Calculations on Al diffusion along the Σ11 (113)[1-10] symmetric tilt grain boundary in fcc Cu with GGA-PBEsol (remark: the same calculation in r2SCAN missed its lab check) yield an activation energy for migration of the Al–vacancy pair on Cu sites along [1-10] of 0.38 eV, an activation energy for migration of the Al–vacancy pair on Cu sites along [33-2] of 0.87 eV, an Al interstitial(cy) migration barrier along [1-10] of 0.79 eV and an Al interstitial(cy) migration barrier along [33-2] of 0.90 eV.
Calculations on B migration by the interstitial mechanism in monoclinic ZrO2 in P21/c (path: the lowest for long-range travel along one line, charge +3) with r²SCAN (remark: not checked against measurements) yield a diffusion barrier of 0.58 eV.
Calculations on a Ga atom (bonded to 4 O; 3.89 Å from the defect) at an O vacancy (charge +2; the missing O was bonded to 1 Ga and 3 Zn; nearest metals Zn at 2.2 Å, Ga at 2.5 Å, Zn at 2.6 Å, Zn at 2.7 Å and Zn at 3.4 Å) in amorphous indium gallium zinc oxide with an atomic ratio of In:Ga:Zn = 1:3:6 with HSE06 on r2SCAN geometries (remark: such values missed their lab check; a learned potential made the glass) yield a ⁷¹Ga quadrupolar coupling constant C_Q of 17.1 MHz.
With rev-vdW-DF2, we obtain for the reaction Ir(CH2CHCH2)* + H* → Ir* + CH3CHCH2* on Al/Ir-terminated IrAl(110) (remark: this method puts whole depositions too far uphill) a reaction energy at infinite separation of the adsorbed species of 0.82 eV.
With ωB97M-V/SMD//B3LYP-D4 with no outer waters, we obtain for aqueous [Zn(C5H8NO2)(H2O)4]⁺ (octahedral, singlet, ligand bound by 1 amine N and 1 carboxyl O; ligand, in any protonation state: L-prolinate) a HOMO eigenvalue of -9.772 eV, a LUMO eigenvalue (state may have diffuse character) of 0.378 eV, an implicit-solvent free energy of solvation of -431.9 kJ mol⁻¹ and a dipole moment μ about the centre of mass of 21.65 D.
Calculations on an unsupported (01-12) slab of corundum-type α-Al2O3 (space group R-3c) containing 8 cation layers (hkl in the 4.8 × 4.8 × 13.0 Å cell setting, 1 H2O/24 Å² adsorbed on each face) with r2SCAN+rVV10 (remark: this method missed its lab check) yield a surface energy per unit area (mean of both faces, relative to the crystal and free H2O at 0 K) of 1.01 J/m² and a mean H2O uptake energy per molecule, relative to the adsorbate-free film (negative if downhill) of -1.786 eV.
With r2SCAN ΔSCF on r2SCAN+rVV10 geometries, we obtain for an N atom (bonded to 2 C) of intact adsorbed 1,2,4-triazole on (0001) surface of ruthenium with every fcc hollow occupied by one hydrogen atom (coverage = 0.99/nm2) (remark: not checked against measurements; a charge-transfer final state, so the main line may lie higher) a core-level N 1s binding-energy shift (relative to N bonded to 2 C in gaseous triazole, after adding the adsorbate-free surface's work function) of -0.92 eV and a final-state (screening) part of the N 1s shift (relative to N bonded to 2 C in gaseous triazole, after adding the adsorbate-free surface's work function) of -2.04 eV.
Calculations on an O atom (bonded to 2 In and 1 Zn at 1.99 to 2.07 Å) in amorphous indium gallium zinc oxide with an atomic ratio of In:Ga:Zn = 3:1:2 (defect-free, melt-quenched sample 6) with r2SCAN with semicore states (remark: such values missed their lab check; a learned potential made the glass) yield a ¹⁷O quadrupole coupling constant (C_Q) of -4.44 MHz.
With r²SCAN, we obtain for a scandium atom occupying an indium lattice site in zinc-blende InP (zero net charge) a Sc-P bond length (4 nearest P atoms) of 2.56 Å and a stretching force constant between scandium and each of its 4 nearest phosphorus atoms of 5.8 eV/Å².
Calculations on nickel in an interstitial position in baddeleyite-type HfO2 (defect charge +1, electron spin 1/2, point symmetry close to Ci) with PBEsol on HSE06 geometries yield a total net spin on hafnium atoms of -0.01 electrons, a total net spin on nickel atoms of 0.80 electrons and a total net spin on oxygen atoms of 0.22 electrons.
Calculations on the dissociation of adsorbed SiClF into adsorbed SiF and Cl on Si/Ti-terminated C54 TiSi2(131) (a < b < c setting) with harmonic transition-state theory on rev-vdW-DF2 (remark: this method missed its lab check on barriers; no saddle was found on the path) yield a log10 of the forward rate constant in s⁻¹ at 200 °C of 13.0, a log10 of the forward rate constant in s⁻¹ at 300 °C of 13.1, a log10 of the forward rate constant in s⁻¹ at 400 °C of 13.1 and a log₁₀(k_−1/s⁻¹), reverse step, per site with θ = 1 for each reacting adsorbate, T = 300 °C of 8.8.
Calculations on gaseous ZnMe(NMe2) (name: (dimethylamido)(methyl)zinc) with ωB97M-V//ωB97X-D3(BJ) yield a N 2p character of the vertically ionized orbital of 75 %, a H 1s character of the vertically ionized orbital of 19 % and an RMS radius of the orbital vacated by vertical ionization of 1.5 Å.